Computed values

Q: What does r2SCAN give for dilute-limit Os incorporation in β-WB (space group Cmcm, #63)?
A: The solution energy of Os on the W site is 0.96 eV, the enthalpy of solution of Os substituting for W at the solubility limit is 1.11 eV, the volume change per Os atom substituting for W is -0.6 Å3 and the Os–vacancy binding energy for Os on the W site is 0.32 eV.

Q: What does r2SCAN give for Ti2ZnN (space group Cmcm, #63) (remark: +1.16 eV on another face)?
A: The atomic hydrogen adsorption energy minus OH adsorption energy from the r²SCAN meta-GGA is 0.80 eV.

Q: What does r2SCAN give for ZnIn2SnP4 (space group I-42m)?
A: The ΔE_f is -0.3 eV/atom.

Q: What does r²SCAN+rVV10 give for Hg4CdSe5 (space group I-4m2)?
A: The total magnetic moment per atom is 0.0 μ_B/atom.